TASK gives interstitial H near the HfO2/Ga-terminated GaAs(001) interface (0.7 Å into the amorphous HfO2 from interface 2, the lower cation-terminated (001) face of GaAs against HfO2, bonded to 1 O at charge +1, bonded to 1 O at charge -1) (remark: one site in one model; the H stays a proton, with its electrons on the stack's own atoms; the same calculation in HSE06 missed its lab check) an ε(+1/-1) − E_VBM, GaAs of 1.45 eV.
harmonic transition-state theory on rev-vdW-DF2 predicts that SiH2F2* → SiHF2* + H* on Si-terminated HfSi(210) (b < c < a) (remark: this method missed its lab check on barriers) has a log10 k_fwd (s⁻¹) at 200 °C of 11.0, a log10 k_fwd (s⁻¹) at 300 °C of 11.4, a log10 k_fwd (s⁻¹) at 400 °C of 11.7, a 300 °C reverse rate constant per site at unit coverages, log10(k/s⁻¹) of 13.0 and a log₁₀ of the surface reaction probability per collision from the gas phase at 300 °C of 0.0.
r2SCAN+rVV10 predicts that an isolated slab with 6 metal-atom layers built from bulk antipolar Pbca ZrO2 in the (001) orientation (Miller indices based on a 10.1 × 5.3 × 5.1 Å unit cell, unpassivated, 2 Al_Zr + 1 V_O per 53 Å² cell, Al in the surface cation layer) (remark: not checked against measurements) has a layer-resolved mean bond-vector change on doping, cation layer 1 from the dopant side of 0.54 angstrom, a layer-resolved mean bond-vector change on doping, cation layer 2 from the dopant side of 0.17 angstrom, a layer-resolved mean bond-vector change on doping, cation layer 3 from the dopant side of 0.08 angstrom, a layer-resolved mean bond-vector change on doping, cation layer 4 from the dopant side of 0.03 angstrom, a layer-resolved mean bond-vector change on doping, cation layer 5 from the dopant side of 0.01 angstrom and a layer-resolved mean bond-vector change on doping, cation layer 6 from the dopant side of 0.01 angstrom.
r²SCAN gives an O atom (bonded to 2 In, 1 Ga and 1 Zn; 3.76 Å from the defect) at interstitial H (charge -1; as a hydroxyl; nearest metals Ga at 2.4 Å, In at 2.7 Å, Ga at 2.8 Å, Ga at 3.0 Å and Ga at 3.0 Å) in amorphous InGaZnO_x (In/Ga/Zn molar ratio 3/2/1) (remark: not checked against measurements; a learned potential made the glass; metals trap two of the electrons, and in HSE06 such forms are almost never as stable as charge +1; without the cell's charged background, about 0.2 eV higher per unit of positive charge; with the core hole its sign may differ) an initial-state O 1s binding energy relative to the average for oxygen in the defect-free film of 0.21 eV and an initial-state ΔBE(O 1s) vs. the same atom without the defect of 0.20 eV.
r²SCAN gives an O atom (bonded to 1 In, 1 Ga and 1 Zn at 1.82 to 2.12 Å) in amorphous InGaZnO_x (In/Ga/Zn molar ratio 1/2/1) (quenched sample no. 7, free of defects) (remark: such values missed their lab check; a learned potential made the glass) a ¹⁷O quadrupolar coupling constant C_Q of 4.54 MHz and an asymmetry parameter of the nuclear quadrupole interaction of 0.35.
r2SCAN on HSE06 geometries predicts that V_{O}-Ga_{Zr} in monoclinic ZrO2 [P2_1/c] (charge 0, spin 1/2, on the O site with 3 Zr at a mean 2.09 Å, about C1 symmetry, nucleus: Zr with 6 O at 2.04 to 2.26 Å, with the most spin) (remark: not checked against measurements; this charge is never the stable one) has a CQ(⁹¹Zr) of -56.5 MHz.
r2SCAN+rVV10 predicts that a Ge adatom on Al(111) (remark: not checked against measurements) has an adsorption energy referenced to the isolated gas-phase atom (negative if bound) of -3.816 eV.
HSE06 on r2SCAN geometries predicts that a Ga atom (bonded to 4 O at 1.83 to 1.92 Å) in amorphous InGaZnO_x (In/Ga/Zn molar ratio 1/4/1) (quenched sample no. 3, free of defects) (remark: such values missed their lab check; a learned potential made the glass) has a ⁷¹Ga NMR quadrupolar coupling parameter C_Q of 13.5 MHz.
r²SCAN predicts that a single Br atom inserted into amorphous Ti35Si22N43 (in one simulation cell, at the energetically most favorable site, 2.62, 2.72 and 2.74 Å from neighboring Ti atoms) (remark: a most stable site has a host atom moved to another place, and a lower one may have been missed; a learned potential made the glass) has a frequency of the lowest of three localized Br vibrations with the host held fixed of 106 cm-1, a middle of the three Br normal-mode frequencies in a rigid host of 128 cm-1 and a Br vib. freq. (highest of 3, fixed host) of 169 cm-1.
PBEsol on HSE06 geometries predicts that Se_{C} in diamond (C) (charge -1, spin 1/2, about Cs symmetry, nucleus: C with 3 C at 1.51 to 1.52 Å and 1 Se at 1.87 Å, 1.87 Å from the atom with the most spin, the higher in isotropic coupling's size of 2 such) (remark: this charge is never the stable one; probably depends on the cell's size) has an A_iso(¹³C) of 120 MHz, a dipolar part of the ¹³C hyperfine interaction, (A∥ − A_iso)/2 of 6.87 MHz and a Voronoi spin population of the atom of 0.074 electrons.
DD-r2SCAN + one-dimensional multiphonon theory with HSE06 coupling gives H_{i} in cuprite Cu2O (spin magnetic moments of 0 and 1 μB in charge states +1 and 0, respectively, metastable in charge state 0) (remark: one vibration describes it poorly; from an extrapolated curve; near or past the s-wave limit, so it only shows fast capture; such values missed their lab check badly, and real capture can be far faster) an electron capture cross-section σn at room temperature via direct multiphonon emission, defect charge q = +1 before capture of 7.6e-13 cm².
r2SCAN-D4//ωB97X-D3(BJ) gives the gas-phase DI process e⁻ + Cr(C6H6)(CO)3 → 2e⁻ + Cr(C6H6)(CO)2⁺ + CO (remark: not checked against measurements; the double hybrid and the other functionals disagree) a thermochemical onset at 0 K of 8.83 eV.
r²SCAN predicts that Ca_{Y} in cubic Y2O3 [Ia-3] (Y site surrounded by 6 O atoms averaging 2.28 Å away, m_tot(q = 0) = 1 μB, m_tot(q = -1) = 0 μB) (remark: the same atoms are lower as another defect; depends on the cell's size; this method missed its lab check) has an acceptor level (0/-) above Ev of 0.14 eV and an acceptor level (0/-) below Ec of 4.53 eV.
r2SCAN+rVV10 gives the reaction C2H2(g) → C2H2* (addition to dangling bonds; one C atom bonds to each site) at two top atoms that face each other across a trough (bare Si and bare C) on 4H-SiC (11-20) surface with the remaining sites H-covered (1.07 nm² supercell) a change in the product's energy relative to the separated reactants on including ZPE of 0.20 eV.
rev-vdW-DF2 on r2SCAN+rVV10 geometries predicts that a lone Se atom on freestanding monolayer h-BN hosting a 21.8° tilt boundary of 5–7 rings with homonuclear N–N bonds (relaxed defect asymmetric between its two sides, one designated the upper) (remark: r2SCAN+rVV10 missed the one such barrier measured; bonds of the sheet break open; the atom probably desorbs more easily than it passes; partly strain, at r2SCAN+rVV10's lattice constant) has a barrier to pass through the sheet from where it lands, from above of 3.84 eV and a bottom-to-top penetration barrier from the landing site of 3.84 eV.
transition-state theory on HSE06-D3(BJ) on r2SCAN+rVV10 geometries gives one F atom on free-standing pristine graphene (remark: not checked against measurements; bonds of the sheet break open; the atom probably desorbs more easily than it passes; rough, by a factor of ten or more; no tunnelling) a log_10[k(25 °C)/s⁻¹] for crossing the sheet-penetration barrier from the site where it lands of -146.9 and a log_10[k(400 °C)/s⁻¹] for crossing the sheet-penetration barrier from the site where it lands of -58.1.
binary-encounter-Bethe (BEB) theory on G0W0 levels//ωB97X-D3(BJ) predicts that gaseous AsOBr2 (name: dibromooxoarsenic) (remark: not checked against measurements) has an electron-impact TICS at 12 eV of 0.367 Å², an electron-impact TICS at 15 eV of 2.27 Å², an electron-impact TICS at 20 eV of 5.47 Å², an electron-impact TICS at 30 eV of 9.56 Å², an electron-impact TICS at 50 eV of 12.7 Å² and an electron-impact TICS at 70 eV of 13.1 Å².
harmonic transition-state theory on RPBE//rev-vdW-DF2 gives the reaction CH3CH2OH* → CH3CH2O* + H* on Ir(111) precovered with 1.9 (Cp) per nm² (1.61 nm² cell) (remark: the layer has a lower arrangement that the search missed; any barrier to entering the layer is left out) a log10 of the reactive uptake coefficient at 300 °C, excluding site blocking by the layer of -12.1.
RPBE on r2SCAN geometries predicts that manganese hopping between interstitial positions in W2N [I4_1/amd] has a transition-state manganese magnetic moment of 0 Bohr magnetons.
r²SCAN gives an O atom (bonded to 4 Zn; 3.62 Å from the defect) at an O vacancy (charge 0; the missing O was bonded to 1 In, 1 Ga and 2 Zn; nearest metals Ga at 1.6 Å, In at 1.6 Å, Zn at 2.7 Å, Zn at 2.9 Å and Ga at 3.1 Å) in amorphous In-Ga-Zn oxide (In:Ga:Zn = 1:1:2) (remark: not checked against measurements; a learned potential made the glass; with the core hole its sign may differ) an initial-state O 1s binding energy relative to the average for oxygen in the defect-free film of 0.31 eV and an initial-state ΔBE(O 1s) vs. the same atom without the defect of 0.02 eV.
HSE06 predicts that Sr_{Li} in ferroelectric LiNbO3 (remark: a further charge may be stable; this method missed its lab check) has a maximum stable charge state of 1 e and a minimum stable charge state of 0.00 e.
RPBE on rescaled r2SCAN geometries predicts that the complex of an interstitial H atom and a substitutional S_Ru defect in Ru [P6_3/mmc] (cell with 96 lattice sites, defect–defect distance 4.29 Å, 1 bridging host atom, H 6-fold coordinated to Ru) (remark: not checked against measurements) has a pair binding energy (positive when binding is favorable) of -0.001 eV.
PBEsol on rescaled r2SCAN geometries predicts that the Al-S complex formed by replacing two Mo atoms with one Al and one S in Mo [Im-3m] (108-site supercell, 5.11 Å apart on lattice sites 5.23 Å apart, no shared host neighbours) (remark: the same calculation in r2SCAN missed its lab check on indium's pairs in Cu and Ag; may not be converged with the k-mesh) has a pair binding energy (positive when binding is favorable) of 0.032 eV.
B2GP-PLYP-D3(BJ)//ωB97X-D3(BJ) predicts that the gas-phase dissociative ionization e⁻ + NbF5(NCMe) → NbF5 + MeCN⁺ + 2 e⁻ (NCMe: acetonitrile) (remark: not checked against measurements) has a thermochemical onset at 0 K of 12.97 eV.
r2SCAN ΔSCF on HSE06 geometries predicts that an O atom (bonded to 1 H at 0.96 Å, 1 In at 2.23 Å and 2 Hf at 2.42 to 2.43 Å; bonded to the added H; 0.6 Å into the amorphous InGaZnO4 from the interface) at interstitial H (charge +1; 1.0 Å into the amorphous InGaZnO4 from the interface) in a stack of bilayer of a-HfO2 on top of a-InGaZnO4 (remark: atoms' shifts narrowly missed their lab check; one small model of the interface) has an O 1s core-electron binding energy shift (ΔCEBE), zeroed at the interior average of the amorphous InGaZnO4 film without the defect of 0.97 eV.
r2SCAN with HSE06 band edges predicts that Se on F's site in rutile MgF2 [P42/mnm] (remark: a charge may not be stable; an unsure finite-size correction; the carriers may be the host's own; the host's gap may be too narrow; this method missed its lab check) has a transition level (5+/4+) above Ev of 0.24 eV and a transition level (5+/4+) below Ec of 9.23 eV.
r²SCAN gives a Ga atom (bonded to 5 O; 3.04 Å from the defect) at interstitial H (charge +1; as a hydroxyl; nearest metals Ga at 2.4 Å, In at 2.6 Å, In at 2.6 Å, In at 2.7 Å and In at 2.9 Å) in amorphous InGaO_x (In/Ga = 1/1) (remark: not checked against measurements; a learned potential made the glass; without the cell's charged background, about 0.2 eV higher per unit of positive charge; with the core hole its sign may differ) an initial-state Ga 1s binding energy relative to the average for gallium in the defect-free film of -0.12 eV and an initial-state ΔBE(Ga 1s) vs. the same atom without the defect of 0.10 eV.
r2SCAN+rVV10 predicts that a gain peak (mostly the scissor of NH2 bonded to Al; the higher in wavenumber of 2 such) in the infrared difference spectrum (after less before, reacting groups only, field normal to the surface, 20 cm-1 line width) of the step N-H* + N-Hf(NH2)3* → (N)2Hf(NH2)2* + NH3 (earlier: HfCl4 binds at N-H and loses Cl as HCl, then NH3 replaces the grafted group's Cl with NH2, releasing HCl (three times)) on NH2/H-terminated AlN(10-10) (one NH2 on each surface Al, one H on each surface N) (0.9 nm² surface cell) (remark: not checked against measurements; the product may have lower forms) has an infrared intensity per cell of a single line as high as the gain peak of 8.4 km/mol.
GGA-PBEsol gives the band of the O-H stretch of OH bonded to Ga and In (one mode per cell) at the reacting site before the step O-H* + O-HfCl3* → (O)2HfCl2* + HCl (earlier: HfCl4 binds at O-H and loses Cl as HCl) on amorphous InGaZnO4 with 6.9 OH/nm² (1.2 nm² surface cell) (remark: not checked against measurements; one small patch, and a learned potential made the glass) an IR intensity per cell with the field normal to the surface of 23 km/mol.
RPBE on rescaled r2SCAN geometries gives cleavage fracture on a (111) plane decorated with Ca_Rh substitutional defects in Rh [Fm-3m] (calcium sheet concentration 4.0/nm², equivalent to 1 in every 4 primitive planar cells, neutral supercell, split at an interlayer distance of 2.19 Å) (remark: not checked against measurements; may be of another magnetic state) a Griffith work of fracture after relaxation (both fracture surfaces together) of 2.56 J/m^2.
RPBE ΔSCF on r2SCAN+rVV10 geometries predicts that a surface Cu atom (bonded to 7 Cu, and to N of the adsorbate; 0.1 Å above the adsorbate-free surface's top heavy atom; one of 4 alike) beside the adsorbed product of the step N2H4 → NH2* + NH2* (N2H4 dissociates at its N-N bond) on bare Cu(110) (coverage 0.93 per nm²) (remark: the product may have lower forms) has a binding energy of the Cu 2p3/2 photoemission line (zero at the Fermi level, calibrated using one measured line) of 932.33 eV and a Cu 2p3/2 chemical shift referenced to the substrate's own Cu 2p3/2 line of -0.48 eV.
r2SCAN on HSE06 geometries gives Rh_{Al} in sapphire (Al2O3) (charge +2, spin 1, about C1 symmetry, nucleus: O with 3 Al at 1.89 to 2.06 Å and 1 Rh at 1.90 Å, 1.9 Å from the atom with the most spin) a ¹⁷O quadrupolar coupling constant CQ of -4.49 MHz and a Voronoi spin population of the atom of 0.163 electrons.